First-principles data

## Ba2SnTe2S2 (P21/m)
r²SCAN+rVV10 results
band gap pressure coefficient: -125 meV/GPa
calculated change in band gap per unit volumetric strain: 3.80 eV
bulk modulus B: 30.5 GPa

## ZnFeGeO4 (P4122)
r²SCAN+U results
band gap pressure coefficient: 31.1 meV/GPa
calculated change in band gap per unit volumetric strain: -5.61 eV
calculated direct band gap deformation potential ∂Eg,dir/∂ln V: -5.61 eV
logarithmic derivative of the magnetic moment with respect to volume: 0.08
bulk modulus B: 180 GPa

## Yb(OH)₂Cl (Pnma, No. 62)
r²SCAN+rVV10 results
band gap pressure coefficient: 36.2 meV/GPa
calculated change in band gap per unit volumetric strain: -2.19 eV
calculated direct band gap deformation potential ∂Eg,dir/∂ln V: -2.28 eV
logarithmic derivative of the magnetic moment with respect to volume: -0.02
bulk modulus B: 60.4 GPa

## C₁₄H₁₁CsO₄ (C2/c, No. 15)
r²SCAN+rVV10 results
band gap pressure coefficient: -144 meV/GPa
calculated change in band gap per unit volumetric strain: 1.84 eV
bulk modulus B: 12.8 GPa

## Ba5In4Te4Se7 (Imm2)
r²SCAN+rVV10 results
band gap pressure coefficient: 2.8 meV/GPa
calculated change in band gap per unit volumetric strain: -0.09 eV
calculated direct band gap deformation potential ∂Eg,dir/∂ln V: -0.10 eV
bulk modulus B: 32.6 GPa

## YIn₃Se₆ (yttrium indium selenide) (P2₁/m, No. 11)
r²SCAN+rVV10 results
band gap pressure coefficient: 73.0 meV/GPa
calculated change in band gap per unit volumetric strain: -4.47 eV
calculated direct band gap deformation potential ∂Eg,dir/∂ln V: -4.30 eV
bulk modulus B: 61.2 GPa

## Al₄SnSe₇ (aluminum tin selenide) (Pc, No. 7)
r²SCAN+rVV10 results
band gap pressure coefficient: 8.8 meV/GPa
calculated change in band gap per unit volumetric strain: -0.28 eV
bulk modulus B: 32.3 GPa

## MgTiN2 (R-3m)
r2SCAN results
band gap pressure coefficient: -5.0 meV/GPa
calculated change in band gap per unit volumetric strain: 1.09 eV
calculated direct band gap deformation potential ∂Eg,dir/∂ln V: -1.43 eV
bulk modulus B: 217 GPa